Computed values

TaBe4C3 (R-3m) was studied in r²SCAN, where its volume equals 7.8 Å³/atom.
Ba3Hf2GeO9 (P-3m1) was studied in r²SCANh, where its volume equals 13.5 Å³/atom.
TlIF4 (I4/mcm) was studied in r²SCAN, where its volume equals 20.8 Å³/atom.
Within r²SCAN+rVV10, Ni2CuZn (I4/mmm) is found to have a volume of 11.1 Å³/atom.